Computed values

When tetragonal GaAlCu2Y [I4mm] (at 10 GPa) is calculated with vdW-DF2, the calculated band gap is 0.00 eV.

We ran rigid-ion Morse (force field) on Ca3SiO5 [I4/mcm] and found that its lowest optical phonon at the zone centre (negative if imaginary) is -56.22 cm⁻¹.